First-principles data

| Crystal | Symmetry | Case | Functional | Remark | Result |
|---|---|---|---|---|---|
| tetragonal Co1 Cu3 Pt4 | I4/mmm, No. 139 | - | DFT-PBEsol | - | density of states within about 0.4 eV of the Fermi level 1.022 states/eV per atom; shear modulus (Hill average) 79.29 GPa; Young's modulus (Hill average) 213.4 GPa; largest spin moment on one atom 2.015 μB; Poisson's ratio (Hill average) 0.346; longitudinal speed of sound in a polycrystal 4.561 km/s |
| trigonal Re2 Se5 Sn2 Te3 | P3m1, No. 156 | at 4 GPa | DFT (r2SCAN) | doubtful: the average over energy may be far from the value at the Fermi level itself, and can even change the other way | density of states within about 0.4 eV of the Fermi level 0.534 states/eV per atom |
| C12H16Cl2AuN4O2 | P-1 | +1.6% biaxial strain in the (001) plane, other dimensions held | optB88-vdW | doubtful: the average over energy may be far from the value at the Fermi level itself, and can even change the other way | density of states within about 0.4 eV of the Fermi level 0.074 states/eV per atom |
| tetragonal Co10 Cu2 Mo1 W3 | P4/mmm, No. 123 | at 2.5 GPa | DFT (r2SCAN) | - | density of states within about 0.4 eV of the Fermi level 0.695 states/eV per atom; spin polarisation near the Fermi level -22.06 % |
| tetragonal Au12 In3 Sn1 | P4/mmm, No. 123 | - | DFT-PBEsol | - | density of states within about 0.4 eV of the Fermi level 0.344 states/eV per atom |
| monoclinic Ge1 Si8 Sn3 | Cm, No. 8 | -2.25% uniaxial strain along [001], other dimensions held | DFT (LDA) | - | density of states within about 0.4 eV of the Fermi level 0.088 states/eV per atom; energy relative to the unstrained cell 4.504 meV/atom; uniaxial stress, positive in tension -2.698 GPa |
| monoclinic Cu6 Ge2 In1 Y6 | C2/m, No. 12 | at 5 GPa | DFT (r2SCAN) | - | density of states within about 0.4 eV of the Fermi level 0.566 states/eV per atom |
| Sn3CGe2 | P-4m2 | +1.5% uniaxial strain along [001], other dimensions held | hybrid DFT (HSE06) | - | density of states within about 0.4 eV of the Fermi level 0.082 states/eV per atom |